crystal, system, theory, remark, "Al 2p3/2 core-level binding energy (CLBE, from the surface's pre-adsorption vacuum level, aligned to one measured peak) [eV]"
"Al2O3(0001) (α phase, clean surface)", "surface Al atom (bonded to 3 O, and to I of the adsorbate; 0.5 Å above the adsorbate-free surface's top heavy atom) beside reacted HfI4 (split into HfI3 (on Al and O) and I (on Al)), adsorbed at an areal density of 0.73/nm²", r2SCAN ΔSCF on r2SCAN+rVV10 geometries, "its lab check passed, but had no case like this; its calibration, in a metal, may not carry over; other products may be lower", 77.78